1. CdAl4P4Se (space group R3m), electrons: r2SCAN + SOC maximum PF/τ at 300 K 8.9 ×10¹⁰ W/(m K² s), maximum PF/τ at 600 K 22 ×10¹⁰ W/(m K² s), maximum PF/τ at 900 K 34 ×10¹⁰ W/(m K² s)
2. F10 Nb1 Sb1 (space group P-1): r2SCAN+rVV10 rms displacement u_rms of F along [100] at T = 298 K 0.164 angstrom, rms displacement of F along the b axis at 298 K 0.173 angstrom, rms displacement of F along c at 298 K 0.178 angstrom
3. Ca2YBiO6 (space group R3): r²SCAN (remark: signs depend on the cell's orientation) piezoelectric coefficient e11 -0.06 C/m², piezoelectric coefficient e14 0.02 C/m², piezoelectric coefficient e15 0.37 C/m², piezoelectric coefficient e22 0.05 C/m², piezoelectric coefficient e31 -0.08 C/m², piezoelectric coefficient e33 0.81 C/m²
4. Mg2 O8 P2 Sr1 (space group P-3): r²SCAN low-frequency dielectric constant 7.0
5. Hf1 N2 O1 Zr1 (space group I4mm), at 600 K: r²SCAN median free path ℓ of the phonons that carry heat 46 nm, median phonon group velocity (heat-carrying modes) 3.4 km s⁻¹, median phonon scattering time for heat-carrying modes 12 ps
6. O5 Si1 Sr3 (space group P4/ncc): r²SCAN compressive thermal stress along a per unit temperature rise in a fixed cell at 300 K 1.7 MPa/K, ∂P_b/∂T at constant strain at 300 K 1.7 MPa/K, ∂P_c/∂T at constant strain at 300 K 1.9 MPa/K
7. CaTe3O8 (space group C2/c), electrons: r2SCAN + SOC Seebeck coefficient (1e+18 cm⁻³ doping, 300 K) -442 uV/K, Seebeck coefficient (1e+19 cm⁻³ doping, 300 K) -255 uV/K, Seebeck coefficient (1e+20 cm⁻³ doping, 300 K) -142 uV/K, Seebeck coefficient (1e+21 cm⁻³ doping, 300 K) -69 uV/K
8. Mo3 S2 Se4 (space group P3m1): HSE06 + SOC intrinsic Seebeck coefficient along the a axis at 600 K -261 uV/K, intrinsic Seebeck coefficient along the a axis at 900 K -173 uV/K, undoped thermopower at 600 K with ∇T along c 862 uV/K, undoped thermopower at 900 K with ∇T along c 695 uV/K